Computed values

TaNb3As2P2 (space group #25), (001)-plane biaxial strain: -1.2% by DFT (r2SCAN) => maximum first-shell bond length around phosphorus 2.550 Å, lattice strain Δd/d0 of the (001) planes 1.135 %
brunogeierite (GeFe2O4), (110)-plane biaxial strain: +2.4% by DFT (PBEsol) => ρ_calc 5.570 g/cm³, average nearest-neighbor distance 1.883 Å, shortest Ge–X distance (X in the first shell) 1.795 Å, maximum first-shell bond length around germanium 1.797 Å, lattice strain Δd/d0 of the (110) planes -2.719 %; vs measured: unstrained GeFe2O4 (spinel, Fd-3m): density = 5.55 g/cm³